Calculated properties

crystal  space group  case  method  remark  result
orthorhombic ScZnIn₂  Cmcm, #63  -  r2SCAN+SOC  -  DOS within ~0.4 eV of EF 0.399 states/eV per atom
CrPt2Ni  P4/mmm  -  HSE06  -  DOS within ~0.4 eV of EF 0.496 states/eV per atom; spin polarization P close to the Fermi level 5.94 %; largest local magnetic moment (spin contribution) 3.413 μB
monoclinic Ca₂HfBiO₆  C2/m, #12  -  PBEsol  doubtful: the average over energy may be far from the value at the Fermi level itself, and can even change the other way  DOS within ~0.4 eV of EF 0.214 states/eV per atom
In5GaS8  I-4  -  optB88-vdW  -  DOS within ~0.4 eV of EF 0.245 states/eV per atom
Pt3Ni5Ge3Si5  Cm  Co substituting for Ni (next to 3 Ge, 3 Ni, 1 Pt and 3 Si), 1 in 10  HSE06  -  DOS within ~0.4 eV of EF 0.228 states/eV per atom
trigonal Nb₁₀Ga₆C  P3̄1m, #162  -  r2SCAN+SOC  -  DOS within ~0.4 eV of EF 0.514 states/eV per atom
Zr2TaWC4  P2/m  -  HISS  -  DOS within ~0.4 eV of EF 0.239 states/eV per atom
tetragonal TaRuRhGa  I4̄m2, #119  -  r2SCAN+SOC  -  DOS within ~0.4 eV of EF 0.304 states/eV per atom
monoclinic ordered Sn₀.₄Ge₀.₆  C2/m, #12  Sb(Ge) defect (site 2 of 3), 1 in 18  SOGGA11  -  DOS within ~0.4 eV of EF 0.222 states/eV per atom
Y2Cu3AlGa  Cm  -  r2SCAN+SOC  -  DOS within ~0.4 eV of EF 0.520 states/eV per atom; enthalpy of mixing ΔH_mix from the C2/m end members Y₂Cu₃Ga₂ and Y₂Cu₃Al₂ 3.752 meV atom⁻¹
trigonal Hf₃Zr₄TiN₈  P3m1, #156  C(N) defect (site 2 of 8), 4.17% C  r2SCAN  -  DOS within ~0.4 eV of EF 0.262 states/eV per atom
monoclinic Pt₄Ni₃Al₂  C2/m, #12  Co(Pt) defect (next to 4 Al, 4 Ni and 4 Pt), 1 in 16  PBEsol  -  DOS within ~0.4 eV of EF 0.957 states/eV per atom; spin polarization P close to the Fermi level -17.48 %; total magnetization of the cell 4.05 μB; largest local magnetic moment (spin contribution) 1.414 μB
MnFe6PtNi2  P4mm  -  r2SCAN  -  DOS within ~0.4 eV of EF 0.742 states/eV per atom; spin polarization P close to the Fermi level -60.02 %; largest local magnetic moment (spin contribution) 3.570 μB
Ti6PdSb2  P31m  -  PBEsol  -  DOS within ~0.4 eV of EF 0.907 states/eV per atom
tetragonal La₂Ir₄GeAs₃  P4̄m2, #115  Ga(Ge) defect, 1 in 4  vdW-DF-C09  -  DOS within ~0.4 eV of EF 0.561 states/eV per atom
tetragonal Sr₂AgPd₃Al₄  P4̄m2, #115  -  r2SCAN  -  DOS within ~0.4 eV of EF 0.484 states/eV per atom
orthorhombic ordered NbAs₀.₁₂₅P₀.₈₇₅  Cmm2, #35  As(Nb)× defect (site 2 of 5), 32-atom cell  r2SCAN  -  DOS within ~0.4 eV of EF 0.337 states/eV per atom
hexagonal PtSn  -  Au(Sn) defect, 1 in 16  WC  -  DOS within ~0.4 eV of EF 0.365 states/eV per atom
LaNiO3  R-3c  Hf substituting for Ni, 12.5% Hf  optB88-vdW  -  DOS within ~0.4 eV of EF 0.295 states/eV per atom
monoclinic SrCaIrGaO₆  Cm, #8  -  rMS-RPBEl  -  DOS within ~0.4 eV of EF 0.386 states/eV per atom; spin polarization P close to the Fermi level -50.82 %; largest local magnetic moment (spin contribution) 1.069 μB
monoclinic V₉Mo₂  C2/m, #12  -  rev-vdW-DF2  -  DOS within ~0.4 eV of EF 1.355 states/eV per atom
hexagonal PtNi₆Ge  P6̄m2, #187  -  PBEsol  -  DOS within ~0.4 eV of EF 1.445 states/eV per atom; spin polarization P close to the Fermi level -21.01 %; largest local magnetic moment (spin contribution) 0.303 μB
orthorhombic Ag₁₃In₃  Amm2, #38  Si(In) defect (next to 11 Ag and 1 In), 1 in 6  HSE06  -  DOS within ~0.4 eV of EF 0.234 states/eV per atom
tetragonal NbCo₄Al₅  P4/mmm, #123  Co(Al)× defect (site 1 of 3), 40-atom cell  PBEsol  -  DOS within ~0.4 eV of EF 0.601 states/eV per atom; spin polarization P close to the Fermi level -11.01 %; total magnetization of the cell 3.577 μB; largest local magnetic moment (spin contribution) 1.666 μB